triclinic CoNiPt2 (P-1); DFT-HSE06 (remark: doubtful: it includes the strain energy of another functional's geometry); formation energy -0.35 eV/atom
tetragonal BaPbCl4 (P4/mmm); DFT (LDA) (remark: doubtful: it includes the strain energy of another functional's geometry); formation energy -2.03 eV/atom
orthorhombic Y2ScN3 (Cmc21); MACE-MPA-0 (machine-learned potential) (remark: doubtful); formation energy -1.69 eV/atom
cubic Ca8PN4 (F-43m); DFT-r2SCAN (remark: doubtful: it includes the strain energy of another functional's geometry); formation energy -0.94 eV/atom
tetragonal ScAlGe (P4/nmm); DFT-r2SCAN; formation energy -0.56 eV/atom
monoclinic In2SSeTe (Cm); r2SCAN+D3(BJ) (remark: doubtful: it includes the strain energy of another functional's geometry); formation energy -0.54 eV/atom
cubic Ce3YAg8In4 (Pm-3m); PET-OMat-S (machine-learned potential); formation energy -0.31 eV/atom
rhombohedral MnNiSe3 (R-3); DFT-PBEsol; formation energy -0.36 eV/atom
TiV2C (Cmcm); DFT-r2SCAN; formation energy -0.47 eV/atom
orthorhombic Cr3Au5 (Cmmm); DFT (LDA) (remark: not the ground state; doubtful: it includes the strain energy of another functional's geometry); formation energy 0.43 eV/atom
tetragonal Hf2Ti2BiSb (I4mm); r2SCAN+SOC (remark: doubtful: it includes the strain energy of another functional's geometry); formation energy -0.37 eV/atom
In3GaP3Sb (Amm2); vdW-DF3-opt1; formation energy -0.18 eV/atom
orthorhombic Sr2CdBi2 (Cmc21); DFT-PBEsol; formation energy -0.74 eV/atom
triclinic BaSi7P10 (P1); DFT-r2SCAN; formation energy -0.37 eV/atom
trigonal Be4CdZn3Te8 (P3m1); r2SCAN+D3(BJ)-ATM; formation energy -0.44 eV/atom
SrMgNiGa (R3m); DFT-PBEsol; formation energy -0.23 eV/atom